gaseous SnMe2(CF3), name: dimethyl(trifluoromethyl)tin
functional: PBE0-D3(BJ)//ωB97X-D3(BJ)
remark: not checked against measurements
vertical ionization potential: 8.07 eV
adiabatic ionisation energy: 7.10 eV
VEA: 1.54 eV
adiabatic electron affinity Eea: 2.22 eV
vertical photodetachment energy of the anion: 2.69 eV

gaseous IrH(CO), name: carbonylhydridoiridium
functional: r2SCAN-D4//ωB97X-D3(BJ)
remark: not checked against measurements
vertical ionization potential: 8.38 eV
adiabatic ionisation energy: 8.38 eV
VEA: 1.14 eV
vertical photodetachment energy of the anion: 2.67 eV

gaseous InH2Me, name: dihydrido(methyl)indium
functional: r2SCAN-D4//ωB97X-D3(BJ)
remark: not checked against measurements
vertical ionization potential: 9.53 eV
adiabatic ionisation energy: 8.51 eV
VEA: 0.24 eV
adiabatic electron affinity Eea: 0.52 eV
vertical photodetachment energy of the anion: 1.14 eV

gaseous AlH(NCO), name: hydrido(isocyanato)aluminium
functional: r2SCAN-D4//ωB97X-D3(BJ)
remark: not checked against measurements
vertical ionization potential: 8.25 eV
adiabatic ionisation energy: 7.45 eV
VEA: 1.03 eV
adiabatic electron affinity Eea: 1.42 eV
vertical photodetachment energy of the anion: 1.78 eV

gaseous Mo(O2CH), name: (formato)molybdenum
functional: r2SCAN-D4//ωB97X-D3(BJ)
remark: not checked against measurements
vertical ionization potential: 7.67 eV
adiabatic ionisation energy: 6.85 eV
VEA: 0.79 eV

gaseous ZrMe, name: methylzirconium
functional: CCSD(T)//ωB97X-D3(BJ)
remark: not checked against measurements; a ground state's spin is unsure; spin-contaminated
vertical ionization potential: 6.29 eV
adiabatic ionisation energy: 6.28 eV
VEA: 0.63 eV
adiabatic electron affinity Eea: 0.69 eV

gaseous MoH2F3, name: trifluorodihydridomolybdenum
functional: CCSD(T)//ωB97X-D3(BJ)
remark: not checked against measurements
vertical ionization potential: 9.70 eV
adiabatic ionization energy (AIE) including structural rearrangement of the cation: 8.86 eV
adiabatic electron affinity Eea: 2.22 eV
vertical photodetachment energy of the anion: 3.46 eV

gaseous Cr(CO)2, name: dicarbonylchromium
functional: B2GP-PLYP-D3(BJ)//ωB97X-D3(BJ)
vertical ionization potential: 5.51 eV